Calculated properties

formula, system, theory, remark, "shortest interfacial W–Si bond, adsorbate W to surface Si [Å]", shortest bond from adsorbate W to surface W [Å]
atom of tungsten bound to the Si-terminated (112) face of tetragonal WSi2 already covered with 12.1 extra silicon atoms per square nanometer, periodic surface cell of 1.24 square nanometres, rev-vdW-DF2, "the surface itself rearranges; the layer rearranges into a higher form than its reference, and a lower one may exist", 2.54, 3.22